Crystal  Space group  System  Method  Result
BaMoO4 (001)  P2_1/m  film 7.5 angstroms in thickness  HSE06  γ_surf 0.23 J/m²
CaPtAs (11-20)  P-6m2  film 6.3 angstroms in thickness  PBEsol  vacuum work function 4.15 eV